Simulation summary

1. SiBCN (amorphous, 8 at% H, model formula Si28B24N54C8H10), reaction B-N + HF → B-F + H-N of one molecule with one B-N bond, at one 1.45 Å bond picked for a low transition state and for a low product, with the attacked B bonded to 3 N, and the leaving N to 1 H and 2 B at angles of 104° and 118° to the bond, with the molecule beside it, before it reacts: r2SCAN+rVV10 (remark: the glass is a bond-switching model) d(B–N) between the attacked and leaving atoms 1.45 Å, separation between the B under attack and the incoming molecule's F 2.66 Å, separation of the migrating hydrogen from the molecule-derived fluorine 0.98 Å, distance between the leaving N and the transferred H 2.41 Å